spinel cadmium gallate (Fd-3m) / a calculation of effective masses (r²SCAN on HSE06's structure, without spin-orbit coupling) / distance from the holes' edge to the other spin's 0.00 eV
Rb3SeS2 (P-62m) / r²SCAN+rVV10 / formation energy -1.10 eV per atom
cubic perovskite MoBaO3 / PBEsol / density 7.25 g/cm³ / states at Fermi level 0.36 per eV per atom [measured: density = 7.08 g/cm³ (cubic perovskite, theoretical density)]
HfSe2 (R-3m) / r²SCAN+D4 / holes' least distance to the next band, among the states near their edge 0.00 eV / hole mass in the lightest direction 0.25 mₑ / hole mass in the heaviest direction 4.10 mₑ / holes' distance to the next band at their edge 0.00 eV / mean electron mass within the layers 0.35 mₑ
NaGe6As6 (C2/m) / r²SCAN+rVV10 / formation energy -0.10 eV per atom
HfBa2O4 (I4/mmm) / r2SCAN / hole mass in the heaviest direction 3.37 mₑ / holes' distance to the next band at their edge 0.52 eV / electrons' least distance to the next band, among the states near their edge 0.16 eV / holes' least distance to the next band, among the states near their edge 0.23 eV
SnHfTe4 (Cmc2_1) / HSE06+D3 / net magnetic moment 0.00 μB per atom
PtNiBa2N2 (P4_2/mnm) / r2SCAN / volume 19.7 Å³ per atom